{"formula": "CsCl-type KBr", "experiment": "KBr (rock-salt, Fm-3m): band gap = 7.5 eV (approximate)", "xc": "HSE06", "calculated smallest direct gap [eV]": 5.49}
{"formula": "ordered Ga0.25Al0.75Sb", "sg": "P-43m", "xc": "HSEsol", "calculated E_gap [eV]": 1.09}
{"formula": "rock-salt LaSb", "sg": "Fm-3m", "xc": "r2SCAN", "magnetization M [μ_B/atom]": 0.00}
{"formula": "Ti8C5", "sg": "R-3m", "xc": "r2SCAN", "K0 [GPa]": 180}